DFT results

Q: What does LAK give for rhombohedral WMoNb2V2P6 (space group R3, No. 146) (remark: doubtful: it includes the strain energy of another functional's geometry)?
A: The formation energy per atom is -0.73 eV atom⁻¹.